DFT results

compound, space group, case, functional, result
Ba2Si3O8, P21/c, "interstitial H, in the growth that favours it most", r2SCAN with HSE06 band edges, "formation energy (charge +1, Fermi level at VBM) -2.14 eV; formation energy (charge 0, Fermi level at VBM) 2.95 eV; formation energy (charge -1, Fermi level at VBM) 6.14 eV"
Cu2HgSnSe3S, Cm, "Se vacancy defect, 4b site (0.14, 0.24, 0.77), under growth conditions most favorable to the defect", r2SCAN with HSE06 band edges, "formation energy (charge 0, Fermi level at VBM) 0.81 eV; formation energy (charge -2, Fermi level at VBM) 2.59 eV"